Calculated properties

formula & space group & system & functional & remark & result \\
\hline
clean ($\bar{1}$11) surface of monoclinic ZrO$_2$ & - & ordered monolayer of the thiol C11H25NS (R-SH → RS* + H*, R = 11-aminoundecyl, H* on a surface anion), 2.25 molecules/nm², 1 per cell & rev-vdW-DF2 & - & gauche defect count of the molecular tails 0 per cell; ⟨N$_{bonds}$⟩ (molecule–surface) 2 per molecule; average S–Zr bond length (molecule–surface) 2.75 Å \\
originally adsorbate-free (001) facet of anatase TiO$_2$ after an uptake of 10.9 HF per nm² & - & in-plane supercell area: 1.28 nm2 & r²SCAN+rVV10 & a rebuilt layer, which a real surface needn't reach; from a provisional projection; the starting surface has a lower form & H-O ICOHP (avg.), added H attached to 1 O -8.95 eV; ICOBI_avg (H–O) for added H with 1 H–O bonds 0.71 \\
Ir(111) slab with a p(2×2) array of O adatoms in threefold fcc positions (¼ monolayer) & - & I atom (in I3Ti; bonded to Ti) of reacted TiI4 (split into I3Ti (on Ir and O) and I (on Ir)), surface coverage 0.98 nm⁻² & r²SCAN ΔSCF on r²SCAN+rVV10 geometries & not checked against measurements; other products may be lower & core-level I 3d5/2 binding-energy shift (relative to I bonded to Ti in gaseous titanium tetraiodide, after adding the adsorbate-free surface's work function) -2.03 eV; initial-state part of the I 3d5/2 shift (relative to I bonded to Ti in gaseous titanium tetraiodide, after adding the adsorbate-free surface's work function) -0.38 eV; final-state (screening) part of the I 3d5/2 shift (relative to I bonded to Ti in gaseous titanium tetraiodide, after adding the adsorbate-free surface's work function) -1.65 eV \\
a-HfO$_2$ with 6.7 surface OH sites per nm² & - & band of the bend of OH bonded to Hf (mixed with the Hf-O stretch of OH bonded to Hf; bend of OH bonded to two Hf; one mode per cell) at the reacting site before the step O-H* + SiMe3(NMe2) → O-SiMe3* + HNMe2, slab model with a cell area of 1.2 nm² & r²SCAN+rVV10 & one small patch, and a learned potential made the glass; less sure, as it couples to atoms that were held & assigned motion's contribution to the vibrational band 39 % \\
cubic ordered In$_{0.25}$Al$_{0.75}$P & P$\bar{4}$3m & $\mathrm{Cr_{i}}$ defect, ordered alloy & r²SCAN with HSE06 band edges & a lower state may be missing; a further charge may be stable & highest stable charge state 2 e; lowest stable charge state 0.00 e \\
MeCp adsorbed on Rh(100) & - & - & rev-vdW-DF2 & - & closest C(ads)–Rh(surf) contact 2.13 Å; d$_{max}$(C-C) within the adsorbate 1.51 Å \\
amorphous SiO$_2$ with an areal OH density of 4.1 groups/nm² & - & reaction O-H* + O-GeF3* → (O)2GeF2* + HF (later ligand exchange; following O-H* + GeF4 → O-GeF3* + HF; the grafted Ge is bonded to one O and one OH of the surface), 1.45 nm² simulation cell & ωB97M-V//r²SCAN+rVV10 with a CCSD(T) cluster correction & r2SCAN+rVV10 missed its lab check on barriers; one patch of a glass that a learned potential made & activation energy barrier (E$_a$) 1.08 eV; reverse activation barrier measured from the adsorbed final state 0.72 eV \\
gas-phase dissociative ionization e⁻ + P(NHMe)3 → P(NHMe)2⁺ + NHMe + 2 e⁻ & - & - & ωB97M-V//ωB97X-D3(BJ) & not checked against measurements & thermodynamic energy threshold E$_{thr}$ at 0 K 8.76 eV \\
Cl adsorbed on clean Si(111)-2×2 (adatom and rest-atom structure), 15.6 atoms/nm² & - & in-plane supercell area: 1.53 nm2 & HSE06//r²SCAN+rVV10 & a rebuilt layer, which a real surface needn't reach; r2SCAN+rVV10 missed its lab check on level shifts & vacuum-referenced VBM of the slab's upper half -6.59 eV; lowest empty level of the top half of the slab, measured from vacuum -4.76 eV \\
reaction Mo((CH3)3CN)2(N(CH3)2)2* → Mo((CH3)3CN)2(CH3NCH2)(N(CH3)2)* + H* on Mo(321) precovered with 1.8 (CH3)3CN per nm² & - & periodic surface cell of 1.67 square nanometres & rev-vdW-DF2 & this method missed its lab check on clean surfaces' barriers; the clean surface's value is doubtful & transition-state destabilization relative to the clean surface, both energies referenced to the gas (positive = less stable) 1.14 eV \\
OH-on-Ga, H-on-As terminated GaAs(110) at one adsorbate per top atom & - & etch step *AsH + HI(g) → I (on 1 Ga) + *AsH-H (HI splitting its H-I bond), in-plane supercell area: 1.35 nm2 & r²SCAN+rVV10 & the saddle covers only a later part of the step; the surface is metastable, as it has a lower form & Bader charge of the reacting Ga atom at the transition state 0.76 e; Bader charge of the reacting As atom at the transition state -0.17 e; Bader charge of the reacting I atom at the transition state 0.08 e; Bader charge of the reacting H atom at the transition state -0.06 e \\
alpha-Al$_2$O$_3$ & R$\bar{3}$c & $\mathrm{Co_{i}}$ defect, charge +1, spin 1, about S6 symmetry, nucleus: Co with 6 O at 2.05 Å and 2 Al at 2.18 Å, part of the defect and with the most spin & hybrid DFT (HSE06) & transition-metal guests' couplings missed their lab check; the orbital term is left out, and may be large & ⁵⁹Co HFC principal value A$_{ii}$ of least magnitude -166 MHz; intermediate-magnitude principal value of the ⁵⁹Co hyperfine tensor -166 MHz; largest-magnitude principal value of the ⁵⁹Co hyperfine tensor -235 MHz; core spin-polarization correction to the ⁵⁹Co isotropic hyperfine parameter a$_{iso}$ -225 MHz \\
Si$_{0.5}$Ge$_{0.5}$(100)-2×1 with one H saturating the dangling bond of each dimer atom & - & etch step (*Si)2Si(OH)2 + H2O(g) + H2O(g) → (*Si)Si(OH)3 + *SiH + H2O(g) (H2O breaking the Si-Si back bond, with a second H2O as the proton's relay; once the site has reacted with 1 H2O), reacting Si initially bonded to two O (1.64, 1.65 Å) and two Si (2.36, 2.36 Å), breaking the 2.36 Å bond, cell area 1.22 nm² & r²SCAN+rVV10 & one random arrangement of the alloy & change in outward dipole moment per cell from the initial surface to the transition state 0.26 e Å; change in perpendicular dipole moment per cell from the starting surface to the end of the step (positive towards the vacuum, any evolved gas removed) -0.09 e Å \\
adsorbed Sb monomer at a type-B step (triangular microfacet) on Ti(0001) & - & - & RPBE & the same calculation in r2SCAN+rVV10 missed its lab check on barriers & terrace migration energy for hopping, upper terrace 0.050 eV; E$_d$ for hopping along the lower side of the step edge 0.264 eV; energy barrier for an adatom at the upper step edge to hop down to the lower terrace 0.884 eV; Ehrlich-Schwoebel (ES) barrier, hopping mechanism, as descent saddle minus terrace saddle 0.780 eV; activation energy for step descent via the exchange mechanism, starting at the upper edge 0.059 eV; E$_{ES}$ (exchange), descent saddle relative to terrace saddle -0.045 eV \\
gas-phase ligand exchange Ti(CH3)2Cp2 + Zn(C2H5)2 → Ti(C2H5)(CH3)Cp2 + Zn(C2H5)(CH3) & - & - & ωB97M-V//ωB97X-D3(BJ) & not checked against measurements & singlet TS enthalpy relative to isolated reactants (T = 298 K) 92.5 kJ/mol \\
monoclinic Ga$_2$O$_3$ & - & $\mathrm{Ti_{Ga}}$ defect, Ga site, CN = 6 (O), d$_{avg}$ = 2.00 Å, M = 0 μB (q = +1), 1 μB (q = 0) & HISS + one-dimensional multiphonon theory with HSE06 coupling & other routes probably dominate; such values missed their lab check badly, and real capture can be far faster & electron capture cross section by direct multiphonon emission at 300 K for the defect in charge state +1 1.7e-15 cm² \\
4H-SiC & P63mc & N on C's site next to interstitial N, in its lowest form at each charge & hybrid DFT (HSE06) & the pair may not be bound; not checked against measurements & minimum principal component of the elastic dipole tensor, charge state +2, Fermi level at the valence band maximum (positive for expansion) 2.5 eV; intermediate principal double-force moment of the defect (elastic dipole, positive = expansive), charge +2, Fermi level at the top of the valence band 7.0 eV; P$_1$ in the +2 charge state for E$_F$ = E$_v$ (elastic dipole principal values ordered P$_1$ ≥ P$_2$ ≥ P$_3$, positive for dilatation of the crystal) 23.2 eV \\
cubic La$_2$O$_3$ & - & $\mathrm{Pd_{i}}$ defect & hybrid DFT (HSE06) & - & shortest Pd–O bond length, q = +4 2.05 Å; shortest Pd–O bond length, q = +2 2.08 Å; shortest Pd–O bond length, q = +1 2.32 Å; shortest Pd–O bond length, q = 0 2.05 Å; shortest Pd–La bond length, q = -3 2.67 Å \\
H at an interstitial site in amorphous In-Ga-Zn oxide (In:Ga:Zn = 2:2:1 at. ratio) & - & mean across samples, E$_F$ at CBM, reservoir ½H$_2$ & HSE06 (relaxed in HSE06) & a learned potential made the glass; the activation energy is too high, to judge by measurements & E$_f$ + E$_m$ (lowest formation energy, long-range migration barrier), q = +1 0.25 eV \\
TiSi & Pnma & Pt migration by the vacancy mechanism, on Ti's site, paired with a vacancy of Ti, axes b < c < a, rich limits set by the pure elements or spontaneous vacancies, ignoring other compounds & PBEsol on r²SCAN geometries & the same calculation in r2SCAN missed its lab check; diffusion in real samples may be far faster & Ti-rich activation energy for diffusion via equilibrium vacancies 6.23 eV; Si-rich activation energy for diffusion via equilibrium vacancies 4.52 eV \\
subsurface H_i in Pd(111) & - & adsorbate density 15.1 H nm⁻² (9/cell), lowest-energy subsurface position of the weakest-bound atom for depths down to 2.15 Å, remaining adsorbates on the surface & RPBE on rescaled rev-vdW-DF2 geometries & the same calculation in rev-vdW-DF2 missed its lab check on pure metals & energy relative to the adsorbed state H* 0.30 eV \\
amorphous oxide with a metal composition of In:Ga:Zn = 4:1:1 & - & 11 O atoms (those within 4 Å of the defect) at an O vacancy (charge 0; the missing O was bonded to 3 In and 2 Zn; nearest metals In at 1.5 Å, In at 2.3 Å, In at 2.4 Å, Zn at 2.4 Å and Zn at 2.5 Å) & DFT (r2SCAN) & not checked against measurements; a learned potential made the glass & initial-state contribution to the mean oxygen 1s binding-energy shift from the same atoms in the absence of the defect 0.14 eV \\
third transition state in the aqueous cleavage of the Sn-O bond of Sn(CH3)(OH)2-OSn(OH)2CH3 (a cluster model of a tin-oxo resist) by two HF & - & 3 further explicit waters, etchant at 1 mol/L, its parts already together, a path on which the metal first binds the new group; at this point: Sn-O breaks & B3LYP-D4/C-PCM & - & r(Sn–O_leaving) 3.029 Å; absolute value of the imaginary frequency 92 cm^-1 \\
monoclinic Ga1 In1 O4 Zn1 & P2/m & $\mathrm{F_{i}}$-$\mathrm{Li_{Zn}}$ complex, ordered cation arrangement, net magnetization 3 μB (q = +1), 2 μB (q = 0), local-minimum rather than ground-state structure for q = 0 & DD-r²SCAN & the same atoms are lower as another defect; from an extrapolated curve; such values missed their lab check & energy released on relaxing charge state +1 from the equilibrium geometry of charge state 0 to its own 1.05 eV; HR factor, q = +1, starting at the q = 0 geometry 37 \\